| Compound | Space group | System | Theory | Result |
|---|---|---|---|---|
| Y2ZrN3 | P-3m1, No. 164 | at 16 GPa | MS-B86bl | density of states N(E) averaged over approximately E_F ± 0.2 eV 0.172 states/eV per atom |
| NbPd2 | I4/mmm | - | rMS-RPBEl | density of states N(E) averaged over approximately E_F ± 0.2 eV 0.603 states/eV per atom; Fermi velocity averaged over the Fermi surface 3.646 10⁵ m/s |